Q: What does optB88-vdW//r2SCAN+rVV10 give for the reaction [C4H9S]* + MoCl5 → Cl* + [C4H9S]MoCl4 at a full inhibitor layer of butanethiol (bound by BuSH + OH* → C4H9S* + H2O; 2.7 per nm²) on amorphous TiO2 with 4.1 OH per nm² (1.46 nm² cell) (remark: not checked against measurements; one patch of a glass that a learned potential made; the separated products may be too high)?
A: The reaction energy (from the separated reactants to the separated products) is -0.38 eV.

Task: estimate the optB88-vdW//rev-vdW-DF2 result for the reaction W(CH3)6* → W(CH2)(CH3)5* + H* on Si-terminated tetragonal WSi2(112) (remark: this method puts whole depositions too far uphill).
Answer: reaction energy (each species adsorbed separately) -1.08 eV